MoSi2-type AlAu2, aluminum-site palladium, 1 of 9 replaced by MACE-MPA-0 (machine-learned potential) → substitution energy 0.44 eV
La2Pt3Al4Sn (P-4m2), Pb substituting for Sn, 1 in 4 by r2SCAN+SOC → electronic DOS in a window of about ±0.4 eV centered on the Fermi energy 0.539 states/eV per atom
FeTlBr3 (010) (Pnma), 3.8 Å thin film by HISS → ionization energy 7.09 eV
BiSnSc4N2 (P-6m2), nitrogen-site oxygen, 1 of 8 replaced by GGA-PBEsol → substitution energy -1.77 eV
GaIrFeTi (F-43m), iridium-site ruthenium, 1 of 8 replaced by r2SCAN+rVV10 (remark: doubtful: it includes the strain energy of another functional's geometry) → substitution energy 0.52 eV
Ni9CeSi2 (I4_1/amd) by r2SCAN+rVV10 → electronic DOS in a window of about ±0.4 eV centered on the Fermi energy 1.081 states/eV per atom
cubic dimagnesium germanide by DD-RSH-CAM → calculated widest DOS gap near the Fermi level EF 0.451 eV, calculated E_gap (HOMO-LUMO) 0.451 eV [experimental value: band gap 0.57 eV (0 K, indirect)]
Rh2BaGeP (100) (I4mm), 4.0 Å thin film by GGA-PBEsol (remark: doubtful) → electronic DOS in a window of about ±0.2 eV centered on the Fermi energy 0.651 states/eV per atom
Zr3NbHf2GeSi2 (Amm2) by PET-MAD-S 1.6 (machine-learned potential) → volume 19.1 A^3/atom
ordered Hf0.5Zr0.5TaGe (I4mm), neutral zirconium on the tantalum site, 30-atom supercell, elemental reference states by WC (remark: doubtful: it includes the strain energy of another functional's geometry) → formation energy E_f -0.03 eV
Fe2Y3Ge7 (P2/m), germanium-site antimony (site 4 of 4), 1 of 14 replaced by GGA-PBEsol (remark: doubtful: the average over energy may be far from the value at the Fermi level itself, and can even change the other way) → electronic DOS in a window of about ±0.4 eV centered on the Fermi energy 0.566 states/eV per atom
Al2GaIn4As7 (Cm), arsenic-site germanium (site 3 of 7), 1 of 21 replaced by r²SCAN → substitution energy 1.68 eV
AlHf2B6, thin (10-10)-oriented layer, film thickness ca. 9 Å, Miller–Bravais indices {11-20} in the hexagonal parent, Zr substitution at the outermost Hf positions by HSE → work function 4.04 eV
Ag4Lu (110) (I4/m), 9.4 Å thin film by HSE → work function 4.11 eV
CoZrGe (001) (P4/nmm), 6.4 Å thin film by DFT-LDA → net magnetic moment μ 0.04 Bohr magnetons per atom
ReO3-type titanous fluoride by HSE → largest on-site spin moment 0.910 μB
α-quartz silicon(IV) oxide, oxygen-site selenium, 1 of 18 replaced by revPBE0 → calculated widest DOS gap near the Fermi level EF 6.446 eV, calculated E_gap (HOMO-LUMO) 6.446 eV [experimental value: undoped SiO2 (quartz, P3121): band gap 9.0 eV (approximate)]
RhSr2BaO5 (100) (Immm), 7.6 Å thin film by optPBE-vdW → electronic DOS in a window of about ±0.2 eV centered on the Fermi energy 0.440 states/eV per atom, spin polarisation near the Fermi level -83.10 %, largest on-site spin moment 0.701 μB
ordered In0.8Al0.2As0.6Sb0.4 (11-20) (R3m), 6.5 Å thin film by optPBE-vdW → calculated VBM–CBM gap 0.44 eV
eta-Ni3Ti (0001) (P6_3/mmc), 10.3 Å thin film by GGA-PBEsol → surface energy γ 2.46 J/m^2
potassium metatantalate (KTaO3) (C2/m), tantalum-site germanium, 1 of 6 replaced by r²SCAN → total spin moment per cell 1 μB, largest on-site spin moment 0.687 μB
Al2Ca2Se5 (P-3m1), neutral vacant calcium site, 36-site supercell by rev-vdW-DF2 (remark: doubtful) → total spin moment per cell 0.218 μB, largest on-site spin moment 0.071 μB
V2Si2O7 (Fd-3m), oxygen-site chlorine (next to 2 Si), 1 of 28 replaced by r2SCAN+D3(BJ)-ATM (remark: doubtful: it includes the strain energy of another functional's geometry) → substitution energy 5.72 eV
Zn2LaSrSi2 (11-20) (P-3m1), 8.4 Å thin film by r²SCAN → surface energy γ 1.22 J/m^2